Calculated properties

Task: estimate the DFT (r2SCAN) result for Pb11Mg18O40 (space group C2/m).
Answer: incompressibility 133 GPa

Task: estimate the r2SCAN+rVV10 result for the barium tungsten carbide BaWC2 (space group P1) (remark: the magnetic order is undecided).
Answer: largest local moment 0.08 Bohr magnetons, μ0M 0.01 T and magnitude of the spin polarisation P at the Fermi energy 3 %

Task: estimate the DFT (r2SCAN) result for the cobalt palladium sulfide CoPdS2 (space group Pmmm).
Answer: formation enthalpy -0.35 eV atom⁻¹

Q: What does r2SCAN+U give for the copper nickel scandium oxide Cu5NiSc6O13 (space group P-6m2)?
A: The largest local moment is 1.20 Bohr magnetons, the μ0M is 0.00 T, the magnitude of the spin polarisation P at the Fermi energy is 0.00 % and the energy gain of the FM state over the most stable alternative spin configuration is -138.2 meV per magnetic atom.

Task: estimate the DFT (PBEsol) result for a (10-13)-oriented surface of cobalt molybdenum nitride CoMoN2 (space group P63/mmc) (no spin).
Answer: work function φ 4.45 eV

Task: estimate the DFT (r2SCAN) result for the barium magnesium oxide Ba3MgO4 (space group Pmc21).
Answer: formation enthalpy -2.74 eV atom⁻¹

Q: What does DFT (r2SCAN) give for Hf2Te5 (space group P21/m)?
A: The density is 7.37 g/cm^3, the energy above the lowest-energy combination of other phases is 26 meV per atom and the cohesive energy per atom is 4.27 eV atom⁻¹.

Task: estimate the DFT (r2SCAN) result for the calcium manganese hafnium selenide CaMnHf2Se6 (space group C2/m).
Answer: average volume per atom 25.6 Å³ per atom

Task: estimate the r2SCAN+rVV10 result for spinel ZnSc2S4.
Answer: average volume per atom 20.4 Å³ per atom

Task: estimate the DFT (r2SCAN) result for Mg5Si (space group P4/nmm).
Answer: average volume per atom 22.0 Å³ per atom

Task: estimate the r2SCAN+rVV10 result for the copper vanadium sulfide Cu3VS3 (space group P-1).
Answer: formation enthalpy -0.52 eV atom⁻¹

Task: estimate the DFT (r2SCAN) result for a (401)-oriented surface of titanium oxide Ti5O7 (space group C2/m).
Answer: work function φ 2.75 eV

Task: estimate the DFT (r2SCAN) result for the strontium ruthenium silicide SrRu2Si (space group I4/mmm).
Answer: formation enthalpy -0.10 eV atom⁻¹

Q: What does DFT (r2SCAN) give for the sodium silver iron sulfide NaAgFe2S4 (space group P21)?
A: The net spin moment is 0.00 μB per atom.

Q: What does DFT (r2SCAN) give for a (10-10)-oriented surface of ThHf2Fe9 intermetallic (space group P63/mmc)?
A: The work function φ is 3.67 eV.

Task: estimate the DFT (r2SCAN) result for Sr2RuO5 (space group C2/c).
Answer: formation enthalpy -2.18 eV atom⁻¹

Q: What does r2SCAN+U give for the scandium vanadium oxide ScV2O6 (space group Cm)?
A: The incompressibility is 47 GPa.

Q: What does r2SCAN+U give for the scandium gallium titanium oxide Sc2GaTiO6 (space group P31m)?
A: The net spin moment is 0.00 μB per atom.

Q: What does G₀W₀@HSE06 with spin-orbit coupling give for LiAuTe (space group F-43m) (start: HSE06)?
A: The G0W0 class margin is 0.62 eV, the signed inversion gap at the G0W0 level (negative when bands are inverted) is -0.64 eV and the lasting inversion energy E_inv at the G_0W_0 level is -0.62 eV.

Task: estimate the r2SCAN+DMFT at 600 K result for A-site-ordered perovskite BaLaCo2O6 (space group P4/mmm) (double counting: following, bands: r2scan, kelvin: 600).
Answer: minimum of the magnetic-ion character at the VBM and at the CBM (DMFT, 0 if gapless or if the gap is set by a wide band) 0.00 %

Q: What does the RPA on the volume (on r2SCAN's orbitals) give for K2Si2O5·10H2O (space group C2)?
A: The RPA atomic volume is 8.62 Å³ per atom.

Q: What does r2SCAN+rVV10 give for WTeSe (space group Cm)?
A: The density is 9.25 g/cm^3, the energy above the lowest-energy combination of other phases is 32 meV per atom and the cohesive energy per atom is 4.87 eV atom⁻¹.

Q: What does DFT (PBEsol) give for BaIn intermetallic (space group Cmcm)?
A: The average volume per atom is 38.1 Å³ per atom.

Task: estimate the r2SCAN+rVV10 result for NaCl-type lanthanum antimonide.
Answer: shear modulus μ 34 GPa and modulus of elasticity in tension 85 GPa